DFT results

rev-vdW-DF2 run on Si(001)-(2×1) surface terminated with hydrogen except at the reaction site, band of the antisymmetric Si-H stretch of SiH2 bonded to Cl and Sn (one mode per cell) at the reacting site after the step SiH2Cl2(g) → SiH2Cl* + Cl* (at the two atoms of one dimer (bare Si and bare Sn)), cell area 2.4 nm² (remark: the product may have lower forms) finished: vibrational frequency in the harmonic approximation = 2153 cm-1
rev-vdW-DF2//r²SCAN+rVV10 run on β-Si₃N₄(0001) with NH₂ and NH coverages of 6.0 and 6.0 nm⁻², etch step (*N)2(*NH)SiBr + HF(g) + H2O(g) → (*N)2(*NH)SiF + HBr(g) + H2O(g) (HF replacing Br, with H2O as the proton's relay), 1.50 nm² surface cell (remark: r2SCAN+rVV10 missed its lab check on barriers; a higher saddle may lie on the way; the saddle covers only part of the step) finished: activation barrier relative to the adsorbed reactants = 1.43 eV, energy of the transition state with respect to the infinitely separated reactants = 0.29 eV, energy barrier for the back reaction from the adsorbed product complex = 1.53 eV
r²SCAN on r²SCAN+rVV10 geometries run on bare RuAl(110), C atom (bonded to 2 H and C, and to 2 Ru of the surface) of intact adsorbed C2H4, coverage 1.00 per nm² finished: ground-state Bader charge of C = -0.38 e, Bader charge on C in the core-hole state, including the charge of the hole = -1.26 e, Bader electrons gained by the adsorbate upon core-hole creation (overestimates the charge transfer) = 0.72
rev-vdW-DF2 run on Pt_5 on clean GaN(101̄0), best structure from the search, no reaction with the substrate (remark: the same calculation in r2SCAN+rVV10 missed its lab check; a larger cell may hold a lower, longer shape; the program warned about an electronic state) finished: E_bind per atom, free-atom reference (positive = stable) = 4.80 eV
r²SCAN + SOC + Boltzmann transport run on Ta₂Si (space group I4/mcm, tetragonal) (remark: the same calculation in r2SCAN missed its lab check) finished: a-axis phonon-limited resistivity at 373 K = 59.0 uOhm cm, phonon-limited electrical resistivity along c at 373 K = 37.8 uOhm cm, direction-averaged phonon-limited resistivity at 373 K = 49.7 uOhm cm
PBE0-D3(BJ)//ωB97X-D3(BJ) run on the gas-phase dissociative ionization e⁻ + SiH2FBr → SiH2F⁺ + Br + 2 e⁻ (remark: not checked against measurements) finished: thermodynamic threshold energy at 0 K = 12.26 eV
r²SCAN+rVV10//rev-vdW-DF2 run on reaction Cu(iPr-amd)* → Cu(CH3CH(CH2)NC(CH3)NCH(CH3)CH3)* + H* on Al-terminated θ-CuAl2(001) precovered with 6.6 CH3 per nm², 1.83 nm² cell, iPr-amd: N,N'-diisopropylacetamidinate (remark: the same calculation in rev-vdW-DF2 missed its lab check on clean surfaces' barriers; the surface itself rearranges; the layer rearranges into a higher form than its reference, and a lower one may exist) finished: E_a from the adsorbed reactant = 1.72 eV, apparent activation energy relative to the gas-phase reactant = -1.88 eV, E_TS(covered) − E_TS(clean), both relative to the gas phase = 1.33 eV
PBEsol on r²SCAN+rVV10 geometries run on perovskite CaTiO₃ with 2 Nb substituting for Ti and 1 Ca vacancy per 8 formula units, most favorable arrangement found, cell and ions relaxed, space group P1, referred to pseudo-cubic axes a ≤ b ≤ c (remark: not checked against measurements) finished: average BEC of Ca along a = 2.42 e, mean calcium dynamical effective charge along the b axis = 2.43 e, average Born effective charge of Ca along the c axis = 2.48 e, average BEC of Nb along a = 7.88 e, mean niobium dynamical effective charge along the b axis = 7.62 e, average Born effective charge of Nb along the c axis = 7.48 e
RPBE//rev-vdW-DF2 run on dissociation of adsorbed CH₃CCH₃ into CH₃CCH₂* and H* on Si-terminated C54 TiSi₂(111) (remark: not checked against measurements) finished: ΔE of reaction with adsorbates at infinite separation = -0.11 eV
B3LYP-D4/C-PCM with no outer waters run on [MoCl₃(OH)(H₂O)₂] in water, octahedral triplet, two unpaired electrons finished: highest vibrational wavenumber in the harmonic approximation = 3809 cm-1
LDA run on NaTaO₃ (perovskite), (001) film at +3% biaxial strain, space group Cc, pseudocubic axes a ≤ b (remark: the same calculation in r2SCAN+rVV10 missed its lab check; the cell is polar, so this may be a frozen ferroelectric's response; r2SCAN+rVV10 missed a lab check of how strain shifts anatase's soft mode; the soft mode is very sensitive to the pseudopotentials) finished: frequency of the a-polarised soft phonon = 75 cm-1, soft-mode frequency along the b axis = 75 cm-1, soft-mode wavenumber along c = 46 cm-1, fraction of the a-axis ionic permittivity due to the soft mode = 0.37, Δε_soft/ε_ion along b = 0.37, soft-mode share of the c-axis lattice permittivity = 0.36
one-shot HSE06 on r²SCAN+rVV10 orbitals and geometries run on a free-standing (101) film of 8 cation layers cut from polar orthorhombic (Pca21) Hf0.5Zr0.5O2, polar axis c, Hf and Zr in alternate planes, with 4 H2O taken up on each face per 37 Å² cell (remark: not checked against measurements; it may have no barrier to the lower form; some molecules are loosely bound and turn easily; sensitive to the arrangement of H; only metastable) finished: ionisation potential shift relative to the clean slab (measured from the bulk valence band maximum, averaged over the two faces) = -1.13 eV
r²SCAN with semicore states run on low-density amorphous InGaZnO₄ (5.24 g/cm³), O atom (bonded to 1 In and 2 Zn at 1.85 to 2.12 Å), defect-free, melt-quenched sample 1 (remark: such values missed their lab check; a learned potential made the glass) finished: ¹⁷O NMR quadrupolar coupling parameter C_Q = 4.55 MHz
r²SCAN+rVV10 run on m-phase ZrO₂ with P21/c symmetry, on a (011) polar-phase template at 0% epitaxial strain, each phase in its own minimum-energy orientation finished: lattice angle β = 94.2 °, cell volume per cation = 36.42 Å3, half the trace of the in-plane stress tensor (tensile positive) = 10.2 GPa
detailed balance with unit sticking on RPBE//rev-vdW-DF2 run on CH₃NH₂* on Si-terminated IrSi(011) (setting with b < a < c) (remark: the same calculation in rev-vdW-DF2 missed its lab check on binding energies) finished: lg(k_des/s⁻¹) at T = 200 °C = 7.9, lg(k_des/s⁻¹) at T = 300 °C = 9.4, lg(k_des/s⁻¹) at T = 400 °C = 10.4
rev-vdW-DF2 run on c-CCCCHCHCH/Rh(211) finished: minimum adsorbate–surface C–Rh distance = 1.96 Å, longest C–C bond in the adsorbed species = 1.44 Å, C-H bond length of the adsorbed species = 1.09 Å
r²SCAN+rVV10 run on single Cu adatom on a (1×1) Zn bilayer on Cu(111) (remark: this method missed its lab check on metal adatoms; the added element's arrangement is assumed; one such structure, met by chance) finished: adsorption energy from the free atom, once it has entered or rearranged the surface = -2.684 eV
ωB97M(2)//PBE0-D3(BJ) run on gas-phase reaction SiH2F2 → SiH2F + F finished: reaction enthalpy for bond cleavage at 298 K = 660.8 kJ mol⁻¹
r²SCAN run on ferroelectric orthorhombic HfO₂, hydrogen–oxygen defect pair (Hᵢ–Oᵢ), charge +1, at a 3-fold site of O, C1 symmetry, local vibrational mode: the highest of 4, mainly a stretch of O-H (remark: the structure may be metastable in r2SCAN) finished: H→D isotope shift of the defect's harmonic vibrational frequency = -987.0 cm-1, H/D wavenumber ratio in the harmonic approximation on deuteration of the defect = 1.375, change in harmonic vibrational frequency on ¹⁸O labelling of one ¹⁶O lying 0.97 Å from the H of the defect = -11.4 cm-1
PBEsol + non-self-consistent spin-orbit coupling on rescaled r²SCAN geometries run on W (space group Im3̄m, cubic), freestanding 0.86-nm-diameter nanowire oriented along the [111] direction, 10-atom repeat unit, axial transport at 300 K (remark: not checked against measurements) finished: G_ball = 10.6 G₀, Sharvin conductance per unit area = 1.43 ×10¹⁵ S/m², area-normalized ballistic conductance relative to bulk = 1.65, relative conductivity σ/σ_bulk (constant-τ approximation, same τ for both) = 0.921
binary-encounter-Bethe (BEB) theory on Hartree-Fock orbitals with an ωB97M-V threshold run on gaseous Sn(tBu)(NMe2)2, name: (tert-butyl)bis(dimethylamido)tin (remark: not checked against measurements) finished: k_iz (Maxwellian, T_e = 2 eV) = 1.3e-15 m³/s, k_iz (Maxwellian, T_e = 3 eV) = 7.7e-15 m³/s, k_iz (Maxwellian, T_e = 5 eV) = 4.3e-14 m³/s, k_iz (Maxwellian, T_e = 10 eV) = 2.1e-13 m³/s
PBEsol (partly with r²SCAN force constants) + T-matrix and Boltzmann transport run on zinc-blende AlAs (space group F-43m), Ti on Al's site, charge +1, no free-carrier scattering (remark: the same calculation in r2SCAN missed its lab check on dopants that give free carriers; the defect's scattering is probably a little low) finished: κ_L at 300 K with 1 × 10¹⁷ defects/cm³ = 70.4 W/m·K, lattice thermal conductivity at 300 K for a defect concentration of 1 × 10¹⁸ cm⁻³ = 69.3 W/m·K, lattice thermal conductivity at 300 K for a defect concentration of 1 × 10¹⁹ cm⁻³ = 60.9 W/m·K, κ_L at 300 K with 1 × 10²⁰ defects/cm³ = 33.8 W/m·K, κ_L at 300 K with 1 × 10²¹ defects/cm³ = 12.2 W/m·K
ωB97M-V//ωB97X-D3(BJ) run on gas-phase ion-pair formation e⁻ + IrCp(C2H4) → Ir(C2H4)⁺ + Cp⁻ + e⁻ (remark: not checked against measurements) finished: thermodynamic threshold energy at 0 K = 9.50 eV
ωB97M-V/SMD//B3LYP-D4 run on aqueous-phase Ge(SiH₃)F₂-SiH₃, initial state, bond at the dash not yet attacked finished: Ge(central)–Si(leaving) Wiberg index = 0.93, partial charge on the central Ge from IAO population analysis = 0.97 e, IAO partial charge of the leaving silicon atom = 0.45 e, E(HOMO) = -9.785 eV, LUMO energy (may be a diffuse state) = 0.693 eV